Simulation summary

compound & system & method & remark & per-cell infrared absorption intensity for light polarized normal to the surface [km/mol] \\
\hline
(101) surface of α-cristobalite SiO₂ with 4.9 Q³ silanols/nm² & band of the antisymmetric N-C stretch of CH3 bonded to N (3 modes per cell) at the reacting site after the step La-O-H* + Hf(NMe2)4 → La-O-Hf(NMe2)3* + HNMe2 (earlier: LaCp3 binds at O-H and loses Cp as CpH, then H2O replaces the grafted group's Cp with OH, releasing CpH (twice)), cell area 1.6 nm² & PBEsol & not checked against measurements; another conformer than in r2SCAN+rVV10; other bonds also changed, which the equation doesn't show; the product may have lower forms & 50 \\